formula & symmetry & theory & remark & enthalpy of formation [eV per atom] & measured \\
\hline
Ge$_2$NiPtZr$_2$ & #115 & GGA-PBEsol & - & -0.9 & - \\
SSb$_4$Se$_3$Te$_2$ & #8 & LDA & doubtful: it includes the strain energy of another functional's geometry & -0.2 & - \\
Cd$_4$SSe$_3$ & #215 & GGA-PBEsol & - & -0.6 & - \\
KNi$_2$Se$_2$ & #139 & WC & - & -0.5 & - \\
Pt2Si & P-62m & MACE-MPA-0 (machine-learned potential) & - & -0.6 & Pt2Si (I4/mmm): formation enthalpy = -213.4 kJ/mol, or -0.73719 eV/atom \\
Al$_3$N$_4$Y & #65 & GGA-PBE & - & -1.1 & - \\
Cd$_3$Cl$_4$HgS$_8$Sb$_4$ & #6 & GGA-PBE & - & -0.5 & - \\
BiSb$_3$Te$_6$ & #6 & PBE+D3(BJ) & - & -0.2 & - \\